First-principles data

When Cs2Te3 in Cmc21 is calculated with r²SCAN and r²SCAN+rVV10 (remark: signs depend on the cell's orientation), the Pockels coefficient (r33) is 48.9 pm/V, the Pockels coefficient (r51) is 41.6 pm/V, the Pockels coefficient (r13) is 36.2 pm/V, the Pockels coefficient (r42) is 2.46 pm/V and the Pockels coefficient (r23) is 1.58 pm/V.
When YSiBO<sub>5</sub> in P3<sub>1</sub>, #144 is calculated with DFT-r2SCAN (remark: signs depend on the cell's orientation), the Pockels coefficient (r22) is 0.39 pm/V, the Pockels coefficient (r11) is -0.38 pm/V, the Pockels coefficient (r51) is 0.34 pm/V, the Pockels coefficient (r41) is -0.20 pm/V, the Pockels coefficient (r33) is -0.17 pm/V and the Pockels coefficient (r13) is -0.10 pm/V.